Formula, Space group, System, Theory, Remark, E_surf [J/m^2]
Ni2HfSi, "Pmma, No. 51", "(001) face, film thickness 12.1 Å", vdW-DF-cx, doubtful: it includes the strain energy of another functional's geometry, 3.07